YAgSe₂ (C2/m, monoclinic), biaxially strained by +0.5% in the (010) plane / SevenNet-l3i5 (machine-learned potential) / volume per atom: 27 A^3/atom
L12 Ni₃Fe / LDA (remark: without LO-TO splitting) / highest phonon wavenumber at q = 0 (without LO–TO splitting): 295 1/cm
MgCu₂Zn (Fm-3m, cubic) / PBEsol / elastic stiffness coefficient c44: 78.56 GPa / Poisson's ratio (Hill): 0.338
Lu₃AuO₆ (P-1, triclinic) / HSE12 / calculated lowest direct band-gap energy E_dir: 4.296 eV / modulus of rigidity (Hill average): 78.41 GPa / Young's modulus (Voigt–Reuss–Hill average): 203.6 GPa / Poisson's ratio (Hill): 0.298 / polycrystalline longitudinal elastic wave velocity v_l: 5.083 km/s / speed of sound (shear waves, polycrystal): 2.726 km/s
ZrTiPd₂Si₄ (P4mm, tetragonal) / HSE03 / volume per atom: 15 A^3/atom
SnSi₄C (Cm, monoclinic) / r2SCAN+SOC / calculated E_g: 0.0 eV
Te₂O₃F₂ (P-1, triclinic), biaxially strained by +2% in the (001) plane / BEEF-vdW / strain-induced change in total energy: 1.014 meV atom⁻¹ / half-trace of the in-plane stress tensor (compression negative): 0.774 GPa
Nb₃Co₄Zn (R-3m, rhombohedral) / PBEsol / calculated E_g: 0.0 eV